First-principles data

crystal, space group, case, theory, remark, result
Ti2Pd2In, P4/mbm, "(100) surface, 14.7 Å film", r²SCAN, -, mean nearest-neighbour distance 2.658 Å; slab thickness between the outermost nuclei 12.93 Å; smallest interatomic separation 2.539 Å
RuCoNi, Pmm2, "(010) surface, 12.5 Å film", r²SCAN, doubtful: it includes the strain energy of another functional's geometry, surface energy σ 2.73 J/m2
VPt3S8, P-3m1, -, r2SCAN+D3(BJ), -, unit-cell parameter a 3.503 Å; unit-cell edge length c 20.79 Å
ordered Zn0.5Hg0.5S0.25Se0.25Te0.5, Pmm2, -, HSE06, -, computed bandgap 0.63 eV
two-layer pseudowollastonite (CaSiO3), C2/c, "V substituting for Si (site 1 of 2), 1 in 6", r²SCAN, -, substitutional energy 1.77 eV
Mg3CuZn2CdSi2, Amm2, -, rSCAN, -, DOS near EF (about ±0.4 eV) 0.296 states/eV per atom
PdPtGe, P3m1, "(11-20) surface, 4.1 Å film", HSE06, -, work function 4.88 eV
Pd8AuZn2, C2/m, -, PBEsol, -, volume 14.5 Å^3/atom
La3CuO6, -, "thin film exposing the (110) face, about 10 Å thick, orientation given in the ordered crystal's axes, with sulfur in place of the outermost oxygen", OFR2, -, ionisation energy 5.57 eV
Ru3RhAl4, P4/mmm, -, MACE-MPA-0 (machine-learned potential), without LO-TO splitting, maximum zone-center phonon frequency (no LO-TO splitting) 342 cm^-1
TaMoN, P4/nmm, "Sn-on-Ta substitution, on 1 of 8 sublattice sites", r²SCAN, -, unit-cell parameter a 3.101 Å; unit-cell edge length c 7.795 Å; mean distance between the dopant and its 5 nearest neighbours 2.373 Å; volume change per atom 1.308 %
Ru2CoCuAl4, P4mm, -, HISS, -, DOS near EF (about ±0.2 eV) 0.291 states/eV per atom; spin polarisation of the electronic states near the Fermi level 6.50 %; maximum spin magnetic moment on a single atom 1.423 Bohr magnetons